DFT-r2SCAN run on MgB2C2 (Pnnm) finished: calculated electronic band gap = 1.58 eV
DFT-r2SCAN run on LiNiIrGe (F-43m) finished: calculated electronic band gap = 0.00 eV